Calculated properties

CHCCHCHC* → CCHCHC* + CH* on Ir(111) by RPBE//rev-vdW-DF2 (remark: no saddle, as the path falls straight to the products) → barrier along the proposed path, relative to the adsorbed reactant 0.98 eV
AlHBr* dissociation to AlH* + Br* at the (110) surface of molybdenum by RPBE//rev-vdW-DF2 (remark: a bond is so stretched that an adsorbate may be little more than its pieces; no saddle, as the path falls straight to the products) → barrier along the proposed path, relative to the adsorbed reactant 0.13 eV
Ir(PF3)* dissociation to Ir* + PF3* over Al/Ir-terminated IrAl(110) by optB88-vdW//rev-vdW-DF2 (remark: the same calculation in rev-vdW-DF2 missed its lab check; no saddle, as the path falls straight to the products) → barrier along the proposed path, relative to the adsorbed reactant 1.12 eV
cyclo[CCCHCHCH]* → CCHCHCHC* on Ru(10-11) by RPBE//rev-vdW-DF2 (remark: no saddle, as the path falls straight to the products) → barrier along the proposed path, relative to the adsorbed reactant 0.42 eV
the reaction Al(CH3CH(CH2)CH3)2(Cp)* → Al(CH3CH(CH2)CH3)2* + (Cp)* on Al-terminated θ-CuAl2(001) by optB88-vdW//rev-vdW-DF2 (remark: the same calculation in rev-vdW-DF2 missed its lab check; an earlier saddle may be higher; no saddle was found on the path; the top lies below the separated reactants or products) → barrier along the proposed path, relative to the adsorbed reactant -0.03 eV, top of the proposed energy profile, with the gas-phase reactant as the zero of energy -1.44 eV
reaction Ni(CH3N(CH3)CH2C(CH3)O)(dmap)* → Ni(dmap)* + CH3N(CH3)CH2C(CH3)O* on Al/Ni-terminated NiAl(110), dmap: 1-dimethylamino-2-propoxide by RPBE//rev-vdW-DF2 (remark: close to its periodic image, so may depend on the cell's size; no saddle was found on the path) → barrier along the proposed path, relative to the adsorbed reactant 0.24 eV